RuCu2Zn5 [I4/mmm]; r²SCAN; crystallographic density D_x 8.91 g/cc; energy above the convex hull of competing phases 6 meV per atom; crystal binding energy relative to isolated atoms 2.81 eV/atom; electronic DOS g(E_F) 0.31 per eV per atom
β-YF3, N interstitial defect (N_i); r²SCAN, against HSE06's band edges; defect donor level below the conduction band edge 7.01 eV; defect acceptor level above the valence band edge 5.41 eV; energy separation between the deepest defect level and the nearest band edge 4.85 eV
BaAg [Pnma]; r²SCAN; elastic shear modulus 11 GPa; Young's modulus E 29 GPa
ThHf2Co9 [R-3m, No. 166]; r²SCAN; E_f -0.16 eV/atom
KPd2Hg3 [P6/mmm, No. 191], (10-10) facet, slab: large; r²SCAN; oxygen adsorption energy calculated with the r²SCAN functional 1.56 eV
LuIn3Al8P12 [P1, No. 1]; r²SCAN; net magnetic moment μ 0.00 μ_B/atom
YAlO3 [P6_3cm, No. 185], (21-30) facet; r²SCAN; surface energy 0.98 J m⁻²
monoclinic ZnWO4; HSE; computed E_g^dir 4.43 eV
MnFe8 [I4/mmm, No. 139]; r²SCAN; energy cost of the most favourable interchange of two atoms of different species -0.18 eV
Cu2ZnO4 [I4_1/amd, No. 141]; r²SCAN+U+rVV10; mean atomic volume 10.7 Å3/atom
Sr2V3O9 [Cc, No. 9], u: V 4; r²SCAN+U with 4 eV on V; O₂ evolution overvoltage 0.84 V; reaction free energy of the OH* → O* step 1.52 eV; ΔG(*OH) 0.82 eV
Zr2TaC2 [P3m1]; r²SCAN; mean atomic volume 14.6 Å3/atom
Al7C3N3 [P6_3mc, No. 186], P interstitial defect (P_i); r²SCAN; P–host binding energy for a single guest atom -3.05 eV; relaxation volume of one P interstitial 2.3 Å³; difference in total cell magnetic moment (with minus without one interstitial P atom) 0.00 μ_B
Mg6PdIn3 [P21/m]; r²SCAN; crystallographic density D_x 4.72 g/cc; energy above the convex hull of competing phases 35 meV per atom; crystal binding energy relative to isolated atoms 2.39 eV/atom; electronic DOS g(E_F) 0.35 per eV per atom
CrTe7S7O29(SO3) [P1]; r²SCAN (remark: the magnetic order is undecided); largest local moment 2.31 μ_B; saturation magnetization 0.03 T; E(lowest non-FM order) − E(FM) 0.0 meV per magnetic atom
CdGa2GeN4 [I-42m]; G0W0 from r²SCAN (with r²SCAN's spin-orbit coupling added); computed lowest direct G₀W₀ quasiparticle gap including SOC 2.59 eV; computed E_g,dir − E_g (G0W0+SOC) 0.00 eV